DFT results

polar Pca2₁ phase of ZrO2 with 6.25 cat.% Ge, (001) film, +1% biaxial strain, Zr30Ge2O64 SQS cell, homogeneous polarization switching via the tetragonal phase by LDA (remark: the same calculation in r2SCAN+rVV10 missed its lab check; the tetragonal structure is distorted; real films switch at far lower fields) => intrinsic coercive field from the maximum slope of the switching path, forward 7.8 MV/cm, intrinsic coercive field from max. dE/dP along the path, backward switching 6.7 MV/cm
w-GaN:Lu with Lu at 16.7% of cation sites, (0001)-oriented film at -1% epitaxial strain, biaxial, one Ga40Lu8N48 special quasirandom structure, uniform switching through the hexagonal layered (h-BN-type) phase by PBEsol (remark: the same calculation in r2SCAN+rVV10 missed its lab check; real films switch at far lower fields) => intrinsic coercive field from the maximum slope of the switching path, forward 37.8 MV/cm, intrinsic coercive field from max. dE/dP along the path, backward switching 38.1 MV/cm
wurtzite GaN with Gd on 33.3% of the cation sites, stress-free, one quasi-random Ga32Gd16N48 cell, uniform polarization reversal through the layered hexagonal structure by PBEsol (remark: the same calculation in r2SCAN+rVV10 missed its lab check; real films switch at far lower fields) => intrinsic coercive field from the maximum slope of the switching path, forward 22.9 MV/cm, intrinsic coercive field from max. dE/dP along the path, backward switching 24.2 MV/cm
Al,Ce-codoped polar orthorhombic (Pca2_1) Hf0.5Zr0.5O2 with Al on 6.25% and Ce on 3.12% of the cation sites and compensating vacancies on 1.56% of the O sites, fully relaxed at zero stress, one Zr15Hf14Al2CeO63 special quasirandom structure, uniform switching path that exchanges the polar and spacer layers by r2SCAN+rVV10 (remark: this method missed its lab check; real films switch at far lower fields) => intrinsic coercive field from the maximum slope of the switching path, forward 10.1 MV/cm, intrinsic coercive field from max. dE/dP along the path, backward switching 10.1 MV/cm